Calculated properties

According to phonons alone in r²SCAN, at 300 K, ZrNi2Ga5 in I4/mmm, no. 139 has an electronic mean free path ℓ at T = 300 K calculated with r²SCAN of 8.4 nm.

According to phonons alone in r²SCAN, at 300 K, BaPtSb in P6_3/mmc, no. 194 has an electronic mean free path ℓ at T = 300 K calculated with r²SCAN of 3.2 nm.

According to phonons alone in r²SCAN, at 300 K, TiV4B4P3 in P-6m2, no. 187 has an electronic mean free path ℓ at T = 300 K calculated with r²SCAN of 11.8 nm.

According to phonons alone in r²SCAN, at 300 K, CsLaHg4 in P6/mmm, no. 191 has an electronic mean free path ℓ at T = 300 K calculated with r²SCAN of 4.1 nm.

According to phonons alone in r²SCAN, at 300 K, CaTi2N3 in Immm has an electronic mean free path ℓ at T = 300 K calculated with r²SCAN of 5.1 nm.

According to phonons alone in r²SCAN, at 300 K, BaPd2Cd2 in I4/mmm has an electronic mean free path ℓ at T = 300 K calculated with r²SCAN of 17.0 nm.

According to phonons alone in r²SCAN, at 300 K, CaRhN in P4_2/mmc, no. 131 has an electronic mean free path ℓ at T = 300 K calculated with r²SCAN of 12.2 nm.

According to phonons alone in r²SCAN, at 300 K, Y3P2Se in Immm, no. 71 has an electronic mean free path ℓ at T = 300 K calculated with r²SCAN of 13.9 nm.

At the phonons alone in r²SCAN, at 300 K level, AlB2-type HoB2 shows an electronic mean free path ℓ at T = 300 K calculated with r²SCAN of 9.6 nm.

At the phonons alone in r²SCAN, at 300 K level, Zr3As2S in R-3m, no. 166 shows an electronic mean free path ℓ at T = 300 K calculated with r²SCAN of 6.7 nm.

At the phonons alone in r²SCAN, at 300 K level, CoTe2 in P-3m1, no. 164 shows an electronic mean free path ℓ at T = 300 K calculated with r²SCAN of 6.7 nm.

According to phonons alone in r²SCAN, at 300 K, LiPd2CuH in P4/mmm has an electronic mean free path ℓ at T = 300 K calculated with r²SCAN of 19.9 nm.

At the phonons alone in r²SCAN, at 300 K level, L21 ScCu2Ga shows an electronic mean free path ℓ at T = 300 K calculated with r²SCAN of 8.1 nm.

At the phonons alone in r²SCAN, at 300 K level, MgAuSb in F-43m, no. 216 shows an electronic mean free path ℓ at T = 300 K calculated with r²SCAN of 22.5 nm.

At the phonons alone in r²SCAN, at 300 K level, SrPd3Zn2 in P6/mmm, no. 191 shows an electronic mean free path ℓ at T = 300 K calculated with r²SCAN of 20.7 nm.

At the phonons alone in r²SCAN, at 300 K level, ReO3 in P6_322, no. 182 shows an electronic mean free path ℓ at T = 300 K calculated with r²SCAN of 13.8 nm.